Calculations on NbVN2 in Pmm2 with SCAN yield an electronic density of states near the Fermi level (within about 0.2 eV) of 0.110 states/eV per atom.

Calculations on Co2Au2In3Al3 in Pm (+1.2% biaxial strain in the (001) plane) with r²SCAN (remark: doubtful) yield an electronic density of states near the Fermi level (within about 0.2 eV) of 0.316 states/eV per atom.

Calculations on As1 Bi1 Co1 Rh1 in P3m1 with PBEsol yield an electronic density of states near the Fermi level (within about 0.2 eV) of 0.695 states/eV per atom and an average band velocity magnitude at E_F of 4.386 10⁵ m/s.

Calculations on hexagonal ReB2 in P63/mmc with rev-vdW-DF2 yield an electronic density of states near the Fermi level (within about 0.2 eV) of 0.209 states/eV per atom.

Calculations on In4PSb3 in P3m1 (+1.6% biaxial strain in the (0001) plane, other dimensions held) with PBEsol yield an electronic density of states near the Fermi level (within about 0.2 eV) of 0.060 states/eV per atom, an energy difference ΔE with respect to the unstrained lattice of 5.482 meV/atom and an avg. in-plane stress (+ = tension) of 1.643 GPa.

Calculations on Mn1 Pd1 in R-3m with PBEsol (remark: not the ground state) yield an electronic density of states near the Fermi level (within about 0.2 eV) of 0.727 states/eV per atom, an average band velocity magnitude at E_F of 4.855 10⁵ m/s, a spin polarization P close to the Fermi level of -53.68 % and a largest on-site spin moment of 3.832 μ_B. As measured, Mn1 Pd1 (CuAuI type, P4/mmm) has an ordered moment of 4.4 μB (for Mn, 298 K, neutron diffraction).

With LDA, we obtain for CuZrN2 in R-3m an electronic density of states near the Fermi level (within about 0.2 eV) of 0.930 states/eV per atom, an average band velocity magnitude at E_F of 2.770 10⁵ m/s and a largest on-site spin moment of 0.000 μ_B.

With LDA, we obtain for Pd1 Pt1 Si2 in Pmn21 (-1% (001) biaxial strain) an electronic density of states near the Fermi level (within about 0.2 eV) of 0.232 states/eV per atom, an energy difference ΔE with respect to the unstrained lattice of 2.539 meV/atom and an avg. in-plane stress (+ = tension) of -2.820 GPa.

Calculations on beryllium silicon nitride in P-6m2 with PBE yield an electronic density of states near the Fermi level (within about 0.2 eV) of 0.109 states/eV per atom.

Calculations on C4 Ti1 V1 Zr2 in Pmmm (+3% [100] uniaxial strain, lateral dimensions fixed) with PBE yield an electronic density of states near the Fermi level (within about 0.2 eV) of 0.332 states/eV per atom, an energy difference ΔE with respect to the unstrained lattice of 13.65 meV/atom and a uniaxial stress (+ tensile, − compressive) of 12.53 GPa.

With PBE, we obtain for TaNiSi in F-43m an electronic density of states near the Fermi level (within about 0.2 eV) of 0.739 states/eV per atom and an average band velocity magnitude at E_F of 3.775 10⁵ m/s.

Calculations on Co2 Mn1 Ni1 in I4/mmm with revPBE yield an electronic density of states near the Fermi level (within about 0.2 eV) of 1.394 states/eV per atom, an average band velocity magnitude at E_F of 2.074 10⁵ m/s, a spin polarization P close to the Fermi level of -40.48 % and a largest on-site spin moment of 2.976 μ_B.

Calculations on Al3 Cu3 Ru4 in C2/m (+1.5% (001) biaxial strain) with r²SCAN yield an electronic density of states near the Fermi level (within about 0.2 eV) of 0.762 states/eV per atom, an energy difference ΔE with respect to the unstrained lattice of 3.494 meV/atom and an avg. in-plane stress (+ = tension) of 2.810 GPa.

With AM05, we obtain for Fe1 Mn1 Ni2 in C2/m (ε_[100] = +2%, uniaxial) (remark: not the ground state) an electronic density of states near the Fermi level (within about 0.2 eV) of 1.527 states/eV per atom, an average band velocity magnitude at E_F of 2.186 10⁵ m/s, a spin polarization P close to the Fermi level of 3.03 % and a largest on-site spin moment of 2.222 μ_B.

With rSCAN, we obtain for B2 PdTi in Pm-3m an electronic density of states near the Fermi level (within about 0.2 eV) of 1.416 states/eV per atom and an average band velocity magnitude at E_F of 3.826 10⁵ m/s.

Calculations on C1 Hf1 N2 Ti2 in P3m1 (+2% (0001) biaxial strain, out-of-plane dimension fixed) with vdW-DF2 yield an electronic density of states near the Fermi level (within about 0.2 eV) of 0.417 states/eV per atom, an energy difference ΔE with respect to the unstrained lattice of 14.55 meV/atom and an avg. in-plane stress (+ = tension) of 9.873 GPa.